First-principles data

Formula & Space group & Case & measured & Method & Remark & Result \\
\hline
hexagonal perovskite rubidium nickel chloride & - & - & - & DFT-r2SCAN & - & energy of formation -1.58 eV/atom \\
Sn2Pt2Se5S3 & - & sheet & - & DFT-PBE & - & mean electron mass 0.66 m_e \\
WHf₃O₈ & C222 & - & - & MACE-MPA-0 (machine-learned potential) & - & shear modulus (Hill average) 44.33 GPa; Young's modulus (Hill average) 121.7 GPa; highest zone-centre vibration of the computed cell 686.1 cm⁻¹; Poisson's ratio (Hill average) 0.373; longitudinal speed of sound in a polycrystal 5.144 km/s; transverse speed of sound in a polycrystal 2.318 km/s \\
tetragonal AGS & - & - & band gap 2.75 eV (chalcopyrite) & HSE06@PBE & - & computed smallest direct gap 1.931 eV \\
orthorhombic iridium monosilicide & - & - & formation enthalpy -134 kJ/mol (298 K) & DFT-PBE & doubtful: it includes the strain energy of another functional's geometry & energy of formation -0.65 eV/atom \\
InGa2P3 & I-4m2 & neutral Ga vacancy, 30-atom cell, from the pure elements & - & DFT-PBEsol & - & defect formation energy 4.34 eV \\
SiO2 & Pna21 & neutral Cu interstitial, 24-atom cell & undoped SiO2 (quartz, P3121): band gap 9.0 eV (approximate) & HSEsol & doubtful & computed widest gap near the Fermi level 2.199 eV \\
Co2PtNi & Pmmm & - & - & rev-vdW-DF2 & - & energy of formation -0.03 eV/atom \\